DFT results

barium stannate (BaSnO3) (space group C2/m, no. 12) by rVV10 => lowest optical phonon frequency at Γ (imaginary shown as negative) 44.14 cm⁻¹
KTlCd2F4Cl2 (space group I4mm, no. 107), at a pressure of 1 GPa by PBEsol => lowest optical phonon frequency at Γ (imaginary shown as negative) 53.78 cm⁻¹
TaCr2Mn (space group F-43m, no. 216), ε_biax = +2.4% in the (111) plane, all other strains zero by HSE06 => lowest optical phonon frequency at Γ (imaginary shown as negative) 175.7 cm⁻¹
Co3Al2Ge2 (space group Immm, no. 71), ε_biax = +1% in the (100) plane, all other strains zero by r2SCAN => lowest optical phonon frequency at Γ (imaginary shown as negative) 105.9 cm⁻¹
3R-LaCuO2, biaxial ε_∥ = -1.2%, (0001) plane by PBEsol => lowest optical phonon frequency at Γ (imaginary shown as negative) 115.1 cm⁻¹
Al5N4P (space group I-4m2, no. 119) by PET-OMat-S (machine-learned potential) => lowest optical phonon frequency at Γ (imaginary shown as negative) 140.6 cm⁻¹
LiBSe2 (space group I-42d, no. 122) by r2SCAN => lowest optical phonon frequency at Γ (imaginary shown as negative) 95.03 cm⁻¹, one-third of the trace of the high-frequency dielectric tensor 5.774, orientationally averaged refractive index in the long-wavelength limit 2.403, Δn (n_e − n_o) 0.021
CaZn3SeTe3 (space group R3m, no. 160), biaxial ε_∥ = +1.6%, (0001) plane by r2SCAN => lowest optical phonon frequency at Γ (imaginary shown as negative) 23.05 cm⁻¹, one-third of the trace of the high-frequency dielectric tensor 6.572, orientationally averaged refractive index in the long-wavelength limit 2.564